Relaxed structures from a DFT study of these cases:
- an O vacancy with added Cl near the interface of amorphous SiO2 on β-Ga2O3(-201)
- an O vacancy near the interface of amorphous SiO2 on β-Ga2O3(-201)

They can include metastable forms and reference structures, such as a clean host or a free molecule. Learned potentials proposed many of the starting structures, and made any amorphous part.

A periodic cell (ClGa60O155Si33, net moment 1 μB), relaxed in r2SCAN:
249
Lattice="10.5862 0 0 0.3246 10.5813 0 0 0 27.0751" pbc="T T T"
Ga 4.101 6.854 0.31
Ga 7.994 0.612 0.373
Ga 10.264 2.909 0.647
Ga 1.762 4.78 0.694
O 9.783 1.125 0.836
O 3.514 5.183 0.851
O 5.827 7.197 0.9
O 8.049 9.414 0.895
O 1.428 3.044 1.123
O 8.969 6.563 1.063
O 2.068 0.339 1.224
Ga 6.376 8.862 1.328
O 10.766 8.898 1.266
O 6.939 1.663 1.404
O 3.035 8.019 1.381
O 4.115 2.399 1.473
O 6.296 4.498 1.456
O 5.133 10.133 1.519
O 9.07 3.885 1.574
O 0.832 5.999 1.685
Ga 4.56 4.108 2.216
Ga 0.155 0.094 2.278
Ga 5.316 1.232 2.337
Ga 7.441 3.258 2.302
Ga 6.586 6.126 2.326
Ga 9.036 8.473 2.269
Ga 2.477 2.113 2.408
Ga 1.479 7.566 2.431
Ga 3.527 9.625 2.419
Ga 9.692 5.484 2.546
O 7.205 8.015 2.977
O 0.791 1.541 3.312
O 1.71 9.332 3.327
O 9.526 10.07 3.256
O 2.982 3.696 3.403
O 7.953 5.334 3.449
O 5.081 5.699 3.386
O 10.046 7.306 3.419
O 3.49 0.762 3.454
O 5.781 2.893 3.451
O 6.365 0.114 3.629
O 8.53 2.293 3.645
O 0.134 4.398 3.728
O 4.543 8.556 3.673
O 2.323 6.556 3.788
Ga 8.034 0.619 4.163
Ga 10.225 2.701 4.189
Ga 1.845 4.839 4.232
Ga 4.049 6.891 4.266
Ga 6.202 9.059 4.263
Ga 1.535 9.447 5.219
Ga 3.409 0.958 5.295
Ga 5.581 3.111 5.257
Ga 7.764 5.256 5.292
Ga 9.93 7.349 5.287
O 3.209 9.863 5.841
O 5.087 1.436 5.87
O 7.271 3.581 5.853
O 9.455 5.677 5.889
O 1.022 7.798 5.856
O 0.029 0.063 5.973
O 7.874 0.737 6.037
O 6.572 6.454 6.01
O 8.712 8.54 5.979
O 2.249 2.169 6.059
O 10.081 2.84 6.056
O 4.424 4.3 6.052
O 1.665 4.949 6.093
O 3.843 7.065 6.107
O 6.01 9.193 6.082
Ga 0.676 1.584 7.042
Ga 9.379 10.063 7.024
Ga 6.093 0.383 7.113
Ga 8.288 2.486 7.053
Ga 2.881 3.71 7.087
Ga 10.497 4.577 7.103
Ga 5.046 5.823 7.092
Ga 2.071 6.703 7.086
Ga 7.193 7.955 7.103
Ga 4.223 8.825 7.115
O 9.486 1.236 8.048
O 1.097 3.337 8.13
O 3.264 5.449 8.103
O 0.529 6.112 8.136
O 5.444 7.579 8.095
O 2.677 8.231 8.122
O 7.606 9.705 8.084
O 4.838 10.386 8.098
O 6.771 1.9 8.157
O 8.944 3.971 8.155
O 10.396 8.98 8.243
O 1.663 0.505 8.273
O 3.917 2.664 8.333
O 6.096 4.748 8.294
O 8.244 6.845 8.285
Ga 9.927 7.311 8.842
Ga 3.337 1.001 8.867
Ga 5.596 3.092 8.947
Ga 7.771 5.176 8.898
Ga 1.494 9.417 8.869
Ga 9.323 1.376 9.878
Ga 0.946 3.448 9.998
Ga 3.117 5.568 9.953
Ga 5.293 7.679 9.961
Ga 7.418 9.852 9.962
O 4.815 5.981 10.44
O 7.004 8.123 10.416
O 9.136 10.289 10.412
O 0.391 1.798 10.545
O 2.623 3.915 10.581
O 3.08 1.183 10.679
O 9.816 7.357 10.702
O 4.218 8.923 10.724
O 1.299 9.451 10.702
O 5.92 0.398 10.778
O 5.611 3.265 10.796
O 7.655 5.243 10.765
O 2.054 6.813 10.789
O 10.374 4.631 10.864
O 8.32 2.372 11.153
Ga 10.185 9.199 11.629
Ga 4.236 0.015 11.717
Ga 0.5 6.213 11.677
Ga 7.967 7.093 11.663
Ga 5.73 4.927 11.772
Ga 2.716 8.386 11.795
Ga 1.435 0.722 11.852
Ga 8.792 4.163 11.893
Ga 6.404 1.872 11.982
Ga 3.492 2.888 11.997
O 8.615 8.68 12.53
O 6.334 6.498 12.561
O 2.94 10.071 12.635
O 10.37 0.193 12.652
O 4.683 1.639 12.696
Ga 9.107 1.46 12.821
O 4.18 4.472 12.829
O 0.719 7.867 12.842
O 1.894 2.334 12.879
O 8.986 5.911 12.921
O 1.418 5.175 12.993
O 3.712 7.333 13.084
O 7.478 0.813 13.186
O 6.927 3.665 13.15
O 9.673 3.143 13.279
Ga 3.076 5.734 13.605
Ga 0.819 3.56 13.709
Ga 5.501 7.46 13.894
Cl 5.511 9.719 13.929
Ga 7.898 9.544 14.019
Si 8.478 6.408 14.448
Si 0.578 7.851 14.474
O 7.371 7.58 14.559
Si 6.989 3.766 14.809
O 9.812 7.145 15.046
O 0.887 9.344 14.967
O 1.696 6.823 15.06
O 7.92 5.062 15.17
O 0.713 4.174 15.431
O 7.61 2.43 15.497
O 5.512 3.951 15.495
O 4.819 7.065 15.532
O 9.331 0.406 15.68
O 3.126 5.088 15.665
Si 1.503 5.455 15.959
Si 0.538 10.408 16.128
O 1.225 1.085 16.325
Si 8.115 1.211 16.42
Si 4.199 4.065 16.415
O 3.282 2.741 16.461
Si 4.846 7.964 16.834
O 3.906 9.316 16.881
O 6.876 0.305 16.955
O 6.381 8.428 17.163
Si 2.168 1.959 17.334
O 0.937 5.915 17.374
O 0.552 9.506 17.46
O 8.897 1.718 17.73
O 4.51 4.555 17.935
Si 6.764 9.731 18.035
O 4.232 7.127 18.096
O 8.09 4.134 18.205
O 3.066 1.017 18.267
O 1.315 2.906 18.345
Si 3.828 10.062 18.336
O 9.146 6.409 18.737
O 6.474 6.115 18.849
Si 10.767 6.244 18.772
Si 8.438 2.716 18.887
Si 4.876 5.865 18.852
O 5.381 10.062 18.871
Si 1.016 9.169 18.971
O 8.012 9.454 19.039
Si 7.901 5.449 19.134
O 2.6 9.409 19.194
O 0.77 7.621 19.325
O 7.066 2.192 19.584
Si 0.627 3.412 19.737
O 0.553 5.025 19.745
O 9.714 2.812 19.874
O 10.566 10.064 19.856
Si 9.016 9.758 20.281
O 4.31 5.811 20.363
O 7.893 4.949 20.674
O 8.112 0.425 21.105
Si 6.952 1.532 21.07
O 1.413 3.029 21.072
O 5.499 0.862 21.298
O 9.11 8.523 21.327
O 3.32 10.275 21.74
Si 4.399 5.551 21.975
O 7.346 2.701 22.111
Si 7.307 4.321 22.054
Si 4.145 0.805 22.181
O 3.553 2.288 22.195
O 5.741 4.683 22.221
Si 2.339 3.319 22.358
O 3.028 4.779 22.384
O 0.891 8.776 22.556
Si 9.83 8.64 22.782
Si 2.17 9.766 22.833
O 4.522 6.861 22.925
O 8.28 4.897 23.199
O 1.191 0.572 23.313
O 9.277 9.998 23.498
O 9.327 7.333 23.597
O 4.562 0.5 23.711
O 1.461 3.086 23.726
O 3.073 9.173 24.031
Si 8.271 6.208 24.147
O 6.734 6.63 24.251
Si 0.919 1.713 24.401
Si 5.223 7.17 24.389
O 9.925 1.597 24.743
O 5.534 8.75 24.669
Si 4.409 9.88 24.66
Si 8.99 0.242 24.888
O 8.703 5.798 25.631
O 4.278 6.664 25.584
O 7.67 0.728 25.652
O 1.672 1.428 25.821
O 9.915 9.699 25.912
O 4.08 10.461 26.135
O 0.23 7.232 26.305
O 1.796 9.379 26.324
Si 2.257 0.167 26.671
O 10.712 4.641 26.711
Si 0.366 8.783 26.692
Si 9.786 6.047 26.778

A periodic cell (ClGa60O155Si33, charge +1), relaxed in r2SCAN:
249
Lattice="10.5862 0 0 0.3246 10.5813 0 0 0 27.0751" pbc="T T T"
Ga 4.106 6.84 0.311
Ga 7.999 0.604 0.376
Ga 10.272 2.9 0.647
Ga 1.766 4.774 0.699
O 9.787 1.118 0.848
O 3.517 5.178 0.872
O 5.83 7.187 0.91
O 8.058 9.408 0.912
O 1.432 3.041 1.138
O 8.972 6.544 1.068
O 2.071 0.335 1.229
Ga 6.383 8.853 1.321
O 10.769 8.887 1.28
O 6.954 1.653 1.422
O 3.046 8.01 1.393
O 4.124 2.396 1.487
O 6.304 4.493 1.471
O 5.144 10.127 1.526
O 9.086 3.867 1.599
O 0.845 5.984 1.712
Ga 4.566 4.105 2.225
Ga 0.161 0.092 2.283
Ga 5.326 1.228 2.34
Ga 7.45 3.251 2.311
Ga 6.594 6.122 2.337
Ga 9.041 8.472 2.284
Ga 2.483 2.11 2.414
Ga 1.487 7.562 2.433
Ga 3.532 9.622 2.414
Ga 9.702 5.475 2.548
O 7.206 8.013 2.989
O 0.797 1.535 3.329
O 1.716 9.329 3.336
O 9.534 10.067 3.277
O 2.991 3.689 3.424
O 5.092 5.696 3.404
O 10.048 7.301 3.433
O 3.496 0.758 3.462
O 5.791 2.89 3.464
O 7.964 5.332 3.464
O 6.364 0.121 3.655
O 8.529 2.298 3.679
O 4.538 8.564 3.694
O 10.718 4.405 3.764
O 2.321 6.564 3.814
Ga 8.038 0.618 4.172
Ga 10.232 2.699 4.195
Ga 1.852 4.84 4.234
Ga 4.053 6.892 4.267
Ga 6.202 9.059 4.263
Ga 1.552 9.444 5.221
Ga 3.424 0.959 5.296
Ga 5.598 3.106 5.263
Ga 7.784 5.245 5.299
Ga 9.949 7.339 5.293
O 5.095 1.44 5.898
O 7.28 3.582 5.891
O 9.463 5.68 5.929
O 1.032 7.804 5.887
O 3.217 9.872 5.869
O 0.05 0.057 5.999
O 6.598 6.444 6.035
O 8.739 8.529 6.012
O 7.887 0.732 6.06
O 2.269 2.166 6.082
O 10.094 2.837 6.077
O 4.448 4.295 6.072
O 1.685 4.949 6.108
O 3.864 7.065 6.118
O 6.028 9.19 6.094
Ga 0.694 1.584 7.048
Ga 9.402 10.059 7.03
Ga 6.111 0.381 7.118
Ga 8.305 2.48 7.069
Ga 2.902 3.712 7.089
Ga 10.519 4.571 7.113
Ga 5.068 5.82 7.093
Ga 2.095 6.7 7.09
Ga 7.215 7.948 7.106
Ga 4.247 8.825 7.115
O 9.499 1.233 8.075
O 3.293 5.452 8.119
O 5.47 7.584 8.109
O 2.708 8.226 8.141
O 7.621 9.7 8.103
O 4.864 10.383 8.13
O 6.79 1.891 8.196
O 1.115 3.337 8.15
O 8.966 3.96 8.194
O 0.557 6.103 8.16
O 1.67 0.517 8.304
O 6.105 4.761 8.332
O 8.249 6.854 8.335
O 10.409 8.988 8.281
O 3.928 2.677 8.357
Ga 9.951 7.304 8.837
Ga 3.351 1.01 8.859
Ga 7.79 5.17 8.907
Ga 1.521 9.415 8.862
Ga 5.611 3.097 8.955
Ga 9.341 1.371 9.899
Ga 0.965 3.456 10.009
Ga 3.154 5.574 9.96
Ga 5.321 7.694 9.955
Ga 7.45 9.85 9.96
O 4.841 6.013 10.491
O 7.019 8.137 10.479
O 9.158 10.29 10.454
O 0.391 1.818 10.59
O 2.637 3.933 10.608
O 3.109 1.202 10.685
O 9.846 7.35 10.712
O 1.349 9.459 10.707
O 5.624 3.278 10.816
O 7.671 5.232 10.798
O 2.092 6.819 10.803
O 4.263 8.933 10.753
O 5.996 0.373 10.879
O 10.386 4.623 10.906
O 8.314 2.323 11.243
Ga 8.025 7.062 11.633
Ga 10.254 9.194 11.613
Ga 4.256 0.039 11.703
Ga 0.547 6.205 11.683
Ga 5.753 4.951 11.793
Ga 2.749 8.395 11.796
Ga 1.47 0.738 11.871
Ga 8.813 4.157 11.942
Ga 6.428 1.906 12.006
Ga 3.524 2.907 12.01
O 8.695 8.665 12.539
O 2.983 10.08 12.648
O 10.408 0.182 12.669
O 4.718 1.644 12.717
O 6.402 6.495 12.653
O 0.746 7.86 12.844
Ga 9.15 1.442 12.861
O 1.929 2.341 12.899
O 4.213 4.487 12.853
O 1.446 5.176 13.014
O 8.993 5.929 12.951
O 3.724 7.342 13.11
O 6.946 3.634 13.181
O 7.537 0.746 13.338
O 9.692 3.131 13.319
Ga 3.096 5.731 13.648
Ga 0.847 3.56 13.732
Ga 7.741 9.53 13.792
Ga 5.473 7.468 13.901
Cl 5.492 9.762 14.049
Si 8.467 6.481 14.449
Si 0.591 7.847 14.476
O 7.441 7.778 14.574
Si 6.964 3.792 14.842
O 0.855 9.352 14.951
O 1.709 6.835 15.077
O 9.822 7.155 15.06
O 7.797 5.176 15.161
O 0.697 4.193 15.441
O 7.636 2.474 15.528
O 5.477 3.897 15.515
O 4.892 7.005 15.54
O 9.144 0.229 15.637
O 3.118 5.086 15.668
Si 1.495 5.465 15.977
Si 0.424 10.381 16.114
O 1.031 1.127 16.273
Si 8.047 1.19 16.418
O 3.185 2.712 16.389
Si 4.146 4.009 16.415
O 6.784 0.3 16.915
Si 4.843 7.902 16.852
O 3.872 9.229 16.856
O 6.359 8.407 17.2
Si 2.054 1.947 17.268
O 0.928 5.924 17.386
O 0.495 9.492 17.446
O 8.891 1.634 17.708
O 4.432 4.467 17.946
Si 6.702 9.741 18.043
O 2.941 0.95 18.143
O 4.205 7.045 18.078
O 8.117 4.066 18.184
O 1.277 2.912 18.316
Si 3.755 10.02 18.288
O 9.095 6.377 18.692
Si 4.837 5.783 18.849
O 6.436 6.003 18.789
Si 10.716 6.228 18.77
O 5.301 10.076 18.838
Si 8.447 2.648 18.875
Si 0.957 9.153 18.966
O 7.955 9.496 19.043
Si 7.878 5.384 19.103
O 2.548 9.367 19.169
O 0.692 7.612 19.33
O 7.068 2.133 19.56
Si 0.607 3.391 19.729
O 0.487 5.001 19.737
O 10.517 10.065 19.839
O 9.715 2.739 19.865
Si 8.976 9.753 20.291
O 4.289 5.773 20.363
O 7.875 4.911 20.647
O 1.422 3.022 21.047
O 8.082 0.405 21.139
Si 6.924 1.512 21.065
O 5.464 0.854 21.266
O 9.085 8.507 21.319
O 3.293 10.258 21.73
Si 7.29 4.305 22.043
Si 4.381 5.532 21.983
O 7.318 2.687 22.093
Si 4.123 0.782 22.172
O 3.532 2.265 22.212
O 5.729 4.673 22.216
Si 2.322 3.302 22.358
O 3.012 4.761 22.393
O 0.872 8.761 22.542
Si 9.813 8.62 22.776
Si 2.152 9.747 22.831
O 4.508 6.843 22.929
O 8.269 4.883 23.18
O 1.176 0.55 23.321
O 9.261 9.969 23.505
O 9.318 7.309 23.587
O 4.568 0.459 23.689
O 1.427 3.069 23.713
O 3.06 9.155 24.027
Si 8.261 6.187 24.139
O 6.725 6.61 24.252
Si 0.895 1.697 24.399
Si 5.213 7.146 24.395
O 9.901 1.58 24.739
O 5.516 8.724 24.692
Si 4.397 9.86 24.656
Si 8.974 0.221 24.89
O 8.702 5.775 25.622
O 4.272 6.629 25.59
O 7.656 0.705 25.661
O 1.644 1.423 25.827
O 9.912 9.692 25.924
O 4.068 10.466 26.124
O 0.225 7.222 26.315
O 1.794 9.367 26.337
Si 2.247 0.165 26.67
O 10.713 4.633 26.723
Si 0.363 8.773 26.699
Si 9.778 6.034 26.773

A periodic cell (ClGa60O155Si33, net moment 1 μB), relaxed in r2SCAN:
249
Lattice="10.5862 0 0 0.3246 10.5813 0 0 0 27.0751" pbc="T T T"
Ga 4.111 6.848 0.305
Ga 8.003 0.611 0.368
Ga 10.276 2.905 0.632
Ga 1.774 4.777 0.681
O 9.793 1.122 0.827
O 3.526 5.179 0.846
O 5.838 7.195 0.887
O 8.062 9.413 0.889
O 1.438 3.044 1.115
O 8.982 6.557 1.052
O 2.074 0.341 1.215
Ga 6.388 8.86 1.31
O 10.777 8.893 1.26
O 6.953 1.665 1.399
O 6.309 4.5 1.446
O 3.046 8.018 1.371
O 4.127 2.401 1.464
O 5.146 10.133 1.504
O 9.086 3.881 1.564
O 0.849 5.995 1.679
Ga 4.573 4.11 2.206
Ga 0.166 0.097 2.272
Ga 5.328 1.234 2.324
Ga 7.455 3.262 2.293
Ga 6.6 6.128 2.317
Ga 9.046 8.475 2.264
Ga 2.488 2.117 2.399
Ga 1.489 7.567 2.421
Ga 3.539 9.626 2.402
Ga 9.707 5.481 2.533
O 7.215 8.015 2.965
O 0.804 1.543 3.307
O 1.726 9.335 3.319
O 9.536 10.073 3.251
O 3.503 0.764 3.442
O 5.794 2.898 3.442
O 2.996 3.697 3.399
O 7.969 5.33 3.441
O 5.092 5.703 3.376
O 10.063 7.306 3.409
O 6.369 0.125 3.629
O 8.538 2.303 3.647
O 0.143 4.404 3.729
O 4.549 8.567 3.671
O 2.331 6.565 3.789
Ga 8.043 0.625 4.153
Ga 10.238 2.703 4.183
Ga 1.857 4.843 4.22
Ga 6.213 9.062 4.25
Ga 4.061 6.897 4.256
Ga 5.598 3.124 5.243
Ga 1.567 9.454 5.209
Ga 3.426 0.972 5.277
Ga 7.787 5.252 5.282
Ga 9.956 7.349 5.273
O 5.096 1.457 5.879
O 7.282 3.586 5.873
O 9.472 5.686 5.896
O 1.04 7.815 5.868
O 3.232 9.885 5.861
O 0.062 0.071 5.973
O 7.891 0.747 6.038
O 4.445 4.314 6.045
O 6.593 6.457 5.998
O 8.743 8.546 5.975
O 2.27 2.178 6.057
O 10.096 2.845 6.057
O 1.679 4.96 6.086
O 3.863 7.082 6.102
O 6.03 9.208 6.079
Ga 0.7 1.595 7.035
Ga 9.423 10.067 7
Ga 6.118 0.395 7.087
Ga 8.313 2.487 7.056
Ga 2.899 3.725 7.068
Ga 10.519 4.585 7.098
Ga 5.066 5.836 7.078
Ga 2.095 6.718 7.076
Ga 7.223 7.948 7.072
Ga 4.254 8.839 7.115
O 9.508 1.234 8.054
O 1.118 3.342 8.127
O 3.282 5.463 8.09
O 5.476 7.597 8.089
O 2.711 8.241 8.139
O 7.639 9.711 8.058
O 4.897 10.395 8.148
O 6.794 1.882 8.206
O 8.972 3.968 8.171
O 0.564 6.116 8.151
O 1.68 0.525 8.293
O 3.931 2.691 8.335
O 6.117 4.773 8.297
O 8.273 6.858 8.284
O 10.412 9.002 8.279
Ga 3.358 1.022 8.845
Ga 9.957 7.315 8.845
Ga 5.616 3.119 8.928
Ga 7.8 5.186 8.89
Ga 1.524 9.428 8.878
Ga 9.324 1.407 9.878
Ga 3.108 5.597 9.927
Ga 5.319 7.708 9.947
Ga 7.489 9.811 9.885
Ga 0.959 3.466 9.986
O 4.808 6.016 10.413
O 7.053 8.104 10.399
O 9.151 10.318 10.475
O 0.393 1.824 10.581
O 2.633 3.942 10.583
O 3.146 1.203 10.678
O 9.84 7.381 10.724
O 1.347 9.485 10.728
O 5.627 3.294 10.801
O 7.672 5.247 10.771
O 2.088 6.852 10.813
O 4.277 8.959 10.761
O 10.408 4.665 10.873
O 8.334 2.399 11.208
O 6.166 0.093 11.254
Ga 10.239 9.188 11.647
Ga 5.701 5.004 11.745
Ga 0.547 6.234 11.694
Ga 7.997 7.059 11.658
Ga 4.223 0.054 11.762
Ga 2.781 8.399 11.817
Ga 1.451 0.731 11.852
Ga 8.848 4.212 11.899
Ga 3.494 2.936 12.004
Ga 6.439 2.109 12.112
O 6.323 6.564 12.517
O 8.605 8.691 12.561
O 10.391 0.194 12.679
O 4.715 1.679 12.697
O 2.967 10.097 12.67
Ga 9.206 1.522 12.829
O 4.195 4.515 12.838
O 1.916 2.347 12.888
O 0.691 7.879 12.865
Ga 7.364 9.926 12.88
O 1.461 5.199 13.011
O 8.97 5.927 12.951
O 3.761 7.375 13.125
O 6.904 3.689 13.225
O 7.538 1.017 13.33
O 9.71 3.2 13.303
Ga 0.864 3.59 13.734
Ga 3.103 5.784 13.66
Ga 5.579 7.418 13.984
Cl 5.544 9.761 14.134
Si 8.462 6.407 14.501
Si 0.553 7.853 14.502
O 7.338 7.516 14.622
Si 6.983 3.77 14.89
O 0.869 9.347 14.98
O 1.696 6.836 15.071
O 9.811 7.128 15.084
O 7.963 5.024 15.219
O 5.493 3.965 15.549
O 0.703 4.19 15.453
O 7.566 2.422 15.576
O 4.763 7.045 15.562
O 9.214 0.302 15.666
O 3.106 5.086 15.697
Si 1.487 5.474 15.981
Si 0.452 10.398 16.129
O 1.107 1.11 16.307
Si 8.058 1.156 16.441
O 3.232 2.711 16.426
Si 4.155 4.036 16.44
Si 4.791 7.923 16.878
O 3.848 9.271 16.904
O 6.806 0.269 16.968
O 6.318 8.388 17.224
Si 2.095 1.955 17.303
O 0.913 5.941 17.388
O 0.506 9.508 17.468
O 8.878 1.642 17.741
O 4.431 4.492 17.975
O 4.171 7.071 18.123
Si 6.699 9.71 18.062
O 2.976 0.99 18.228
O 8.109 4.09 18.2
O 1.288 2.929 18.326
Si 3.761 10.046 18.344
O 9.092 6.397 18.718
O 6.429 6.033 18.813
Si 10.713 6.246 18.775
Si 8.441 2.67 18.885
Si 4.829 5.809 18.87
O 5.311 10.064 18.883
Si 0.958 9.169 18.982
Si 7.87 5.407 19.117
O 7.947 9.446 19.069
O 2.543 9.396 19.214
O 0.699 7.624 19.342
O 7.061 2.171 19.583
Si 0.608 3.412 19.731
O 0.492 5.021 19.743
O 9.713 2.769 19.875
O 10.509 10.07 19.86
Si 8.968 9.746 20.299
O 4.292 5.778 20.387
O 7.86 4.93 20.663
O 8.068 0.404 21.136
Si 6.927 1.527 21.073
O 1.422 3.046 21.053
O 5.463 0.88 21.275
O 9.088 8.505 21.333
O 3.3 10.279 21.732
Si 4.386 5.539 22
O 7.329 2.693 22.112
Si 7.291 4.312 22.056
Si 4.124 0.805 22.177
O 3.529 2.286 22.221
O 5.728 4.671 22.247
Si 2.318 3.323 22.365
O 3.012 4.779 22.418
O 0.883 8.77 22.545
Si 9.824 8.627 22.78
Si 2.159 9.761 22.829
O 4.523 6.861 22.929
O 8.276 4.891 23.188
O 1.178 0.564 23.315
O 9.268 9.98 23.496
O 9.337 7.315 23.596
O 4.571 0.482 23.693
O 1.419 3.085 23.715
O 3.072 9.168 24.02
Si 8.274 6.198 24.143
O 6.74 6.633 24.246
Si 0.895 1.708 24.396
Si 5.228 7.165 24.393
O 9.902 1.589 24.734
O 5.529 8.744 24.683
Si 4.405 9.875 24.653
Si 8.977 0.229 24.884
O 7.657 0.71 25.648
O 8.707 5.781 25.624
O 4.283 6.645 25.58
O 1.653 1.433 25.816
O 9.916 9.695 25.907
O 4.073 10.477 26.118
O 0.233 7.23 26.292
O 1.797 9.38 26.313
Si 2.251 0.173 26.661
O 10.727 4.64 26.698
Si 0.37 8.779 26.685
Si 9.795 6.041 26.766
